DFT results

Within r2SCAN+rVV10, the reaction B(CH3)3(g) → B(CH3)2* + CH3* (dissociative adsorption) at two neighbouring atoms of a step's edge (bare Si and bare Si) on otherwise H-covered 4H-SiC(000-1) with bilayer steps (2.62 nm² cell) is found to have a B-Si distance at the transition state (a bond that the reaction forms) of 2.08 Å, a C-Si distance at the transition state (a bond that the reaction forms) of 2.20 Å, a B-C distance at the transition state (a bond that the reaction breaks) of 1.84 Å and a lower bound on the transition state's imaginary frequency of 444 cm-1.
Within r2SCAN+rVV10, the reaction B2H6(g) → BH3* + BH3(g) (dissociative adsorption) at the two atoms of one dimer (bare Si and bare Si) on otherwise Br-covered Si(001)-2×1 (2.36 nm² cell) (remark: the saddle covers only part of the step) is found to have a B-Si distance at the transition state (a bond that the reaction forms) of 2.35 Å, a B-B distance at the transition state (a bond that the reaction breaks) of 1.80 Å, a B-H distance at the transition state (a bond that the reaction breaks, shorter of two) of 1.34 Å, a B-H distance at the transition state (a bond that the reaction breaks, longer of two) of 1.55 Å and a lower bound on the transition state's imaginary frequency of 245 cm-1.